| crystal | space group | theory | remark | result |
|---|---|---|---|---|
| Cd1 In4 S3 | P2/c, #13 | r²SCAN | - | volume 24.0 Å³ per atom |
| Mo3 Se8 Ta1 | P-3m1, #164 | LDA | - | density of states within about 0.4 eV of the Fermi level 0.505 states/eV per atom |
| Cs2 I5 Sc1 | P4/mmm, #123 | GGA-PBEsol | without LO-TO splitting | top optical phonon 208 cm⁻¹ |
| Ca2 Cu1 O4 Sr1 | Cmmm, #65 | GGA-PBEsol | - | density of states within about 0.2 eV of the Fermi level 0.088 states/eV per atom |